Computed values

tetragonal HfO2:Ce (P42/nmc, Ce at 25% of cations), no applied stress, one SQS realization with cell contents Hf24Ce8O64 by DFT (LDA) (remark: the same calculation in r2SCAN+rVV10 missed its lab check; the tetragonal cell is distorted, and is tetragonal only on average) → total energy relative to the ferroelectric orthorhombic phase (Pca21) -0.5 meV per formula unit
OH-terminated amorphous SiO2 (4.1 OH nm⁻²), reaction O-H* + HfCl4 → O-HfCl3* + HCl at a full inhibitor layer of (dimethylamino)trimethylsilane (bound by SiMe3(NMe2) + H* → SiC3H9* + C2H7N; 2.8 per nm²), less one molecule per cell,, supercell area 1.45 nm², p_gas = 10 Pa by transition-state theory on ωB97M-V//r2SCAN+rVV10 (remark: not checked against measurements; one patch of a glass that a learned potential made; the slab has a lower form; with estimated vibrations) → log10 of the site-normalized net reaction rate in s⁻¹ at 150 °C, with competing channels neglected 2.8, log10 of the site-normalized net reaction rate in s⁻¹ at 250 °C, with competing channels neglected 2.2, log10 of the site-normalized net reaction rate in s⁻¹ at 350 °C, with competing channels neglected 1.8